Calculated properties

transition-state theory on ωB97M-V//r2SCAN+rVV10 predicts that aniline adsorbed on GaN(0001), with OH on three in four of the top Ga atoms and H2O on the rest (1.05 nm² cell) (remark: not checked against measurements; the polar slab has an unscreened field; the slab has a lower form) has an Arrhenius activation energy for molecular desorption (250 °C) of 0.62 eV, a decadic logarithm of the molecular desorption rate constant in s⁻¹ at 150 °C of 10.1, a decadic logarithm of the molecular desorption rate constant in s⁻¹ at 250 °C of 11.5, a decadic logarithm of the molecular desorption rate constant in s⁻¹ at 350 °C of 12.5 and a decadic logarithm of the molecular desorption rate constant in s⁻¹ at 450 °C of 13.1.

r2SCAN gives a Co substitutional on Si in 4H-SiC [P6$_{3}$mc, no. 186] (Si(h) site, total magnetization 1 μ_B (q = 0) and 2 μ_B (q = -1), metastable structure at q = -1) (remark: this method missed its lab check) an acceptor level (-1/0) above E$_{v}$ of 1.26 eV and an acceptor level (-1/0) below E$_{c}$ of 1.35 eV.

rev-vdW-DF2//r2SCAN+rVV10 predicts that SF4 adsorbed on amorphous SiO2 with 4.1 OH per nm² (coverage 0.69 per nm², intact) (remark: the same calculation in r2SCAN+rVV10 missed its lab check; one small patch, and a learned potential made the glass; the surface is metastable, as it has a lower form) has an electronic adsorption energy ΔE$_{ads}$, exothermic negative of -0.55 eV.

r2SCAN+rVV10 predicts that SiH2(NMe2)2 adsorbed on bare Ir(111) (undissociated, 0.98 molecules/nm²) (remark: at best metastable, as a reacted form is lower in r2SCAN+rVV10) has a net charge of the adsorbed species by Bader partitioning of 0.26 e and an adsorbate-induced work function change of -1.27 eV.

rev-vdW-DF2 with HSE06 band edges gives an Y substitutional on Zn in zinc-blende ZnSe [F$\bar{4}$3m, no. 216] (using elemental reference phases for the atomic chemical potentials) (remark: not checked against measurements) a defect formation enthalpy with the Fermi energy at midgap of -1.56 eV and an equilibrium charge state for a mid-gap Fermi level of 1 e.

LAK + Boltzmann transport gives Al-terminated CsCl-type NiAl(111) with one adsorbed N atom per cell (128 Å² surface cell) (remark: the same calculation in r2SCAN missed its lab check on pure metals) a diffusivity of surface scattering, 1 - p (0 if perfectly specular) of 0.837, a dρ/d(1/t) per surface in the thick-film limit of 13.27 μΩ cm nm, a σ$_{diff}$ per defect of 7.4 Å² and a defect contribution to resistivity times film thickness, relative to the clean surface and normalized to 1 defect/nm² of 1.18 μΩ cm nm.

binary-encounter-Bethe (BEB) theory on Hartree-Fock orbitals with an ωB97M-V threshold gives gaseous HfCp(OMe) (name: (cyclopentadienyl)(methoxo)hafnium) (remark: not checked against measurements; Hartree-Fock's electronic state may differ from DFT's; spin-contaminated) a σ$_{ion}$ (total, electron impact, 50 eV) of 19.8 Å², a σ$_{ion}$ (total, electron impact, 70 eV) of 20.6 Å², a σ$_{ion}$ (total, electron impact, 100 eV) of 19.8 Å², a σ$_{ion}$ (total, electron impact, 200 eV) of 15.6 Å², a σ$_{ion}$ (total, electron impact, 500 eV) of 9.14 Å² and a σ$_{ion}$ (total, electron impact, 1000 eV) of 5.54 Å².

r2SCAN predicts that a Cu substitutional on Co in B20 CoSi (remark: not checked against measurements) has a P$_{min}$, lowest principal value of the elastic dipole tensor P$_{ij}$ (P > 0 for expansion) of 3.4 eV, a middle principal value of the elastic dipole tensor P$_{ij}$ (positive = expands the crystal) of 3.4 eV and a largest eigenvalue of the defect force-dipole tensor (positive when the defect expands the lattice) of 5.5 eV.

PBEsol gives the Σ11 (441)/(-2-25)[1-10] asymmetric tilt grain boundary in bcc Ta (remark: not checked against measurements; may depend on the cell's size) an ideal work of separation of 4.27 J/m^2.

r2SCAN gives an O atom (bonded to 2 In and 1 Ga at 1.84 to 2.14 Å) in amorphous In-Ga-Zn oxide (In:Ga:Zn = 3:1:1) (defect-free, quenched sample 1) (remark: such values missed their lab check; a learned potential made the glass) a ¹⁷O C_Q of 4.81 MHz and an electric field gradient asymmetry parameter of 0.42.

r2SCAN gives H in an interstitial position in hexagonal La$_{2}$O$_{3}$ (N↑ − N↓ equivalent to 0 μB at q = +1 and 1 μB at q = 0) (remark: one charge is never the lowest (negative U); such values missed their lab check) an energy released on relaxing charge state +1 from the equilibrium geometry of charge state 0 to its own of 0.89 eV, an electron–phonon coupling strength (Huang–Rhys factor) in charge state +1, from the geometry of charge state 0 of 26, a ħω_eff, charge state q = +1, along the +1/0 configuration coordinate of 28 meV and a ħω_eff, charge state q = 0, along the +1/0 configuration coordinate of 24 meV.

r2SCAN+rVV10//rev-vdW-DF2 predicts that H atom transfer from adsorbed SiH$_{2}$Cl$_{2}$ to the Si-terminated NbSi$_{2}$(10$\bar{1}$2) surface, leaving SiHCl$_{2}$* (remark: the same calculation in rev-vdW-DF2 missed its lab check) has an activation energy (E$_{a}$) relative to the adsorbed reactant state of 0.03 eV and a transition-state energy referenced to the vapor-phase reactant of -0.90 eV.

PBEsol gives interstitial N at the Σ3 (112)[1-10] symmetric tilt grain boundary in CsCl-type RhAl (one solute atom per 0.87 nm²) (remark: not checked against measurements) an energy of the solute at its most stable segregation site minus that at an interstitial site in bulk RhAl of -1.99 eV.

LAK on r2SCAN geometries gives a Ga atom (bonded to 4 O at 1.79 to 1.90 Å) in amorphous phase of In-Ga-Zn-O with 5:1:6 cation stoichiometry (non-defective cell, melt-quench realization 2) (remark: such values missed their lab check; a learned potential made the glass) a ⁷¹Ga NMR quadrupolar coupling parameter C_Q of 19.2 MHz.

r2SCAN gives an extra Cu atom in amorphous Ta4N (relaxed from the largest voids, mean over sites) (remark: this method missed its lab check; a learned potential made the glass; single hops understate the barrier to diffusion) a single-hop diffusion barrier, easiest hop of 2.12 eV and an E$_{sol}$ at the saddle point of the easiest hop, referenced to bulk Cu of 1.87 eV.

harmonic transition-state theory on r2SCAN+rVV10//rev-vdW-DF2 predicts that H atom transfer from adsorbed CH$_{3}$N to the Si-terminated Mo$_{3}$Si(110) surface, leaving CH$_{2}$N* (remark: the same calculation in rev-vdW-DF2 missed its lab check on barriers) has a log10 of the forward rate coefficient in s⁻¹ at 200 °C of 4.4, a log10 of the forward rate coefficient in s⁻¹ at 300 °C of 5.8, a log10 of the forward rate coefficient in s⁻¹ at 400 °C of 6.8 and a log10 k$_{b}$ (s⁻¹ per site, unit coverages) at 300 °C of 10.0.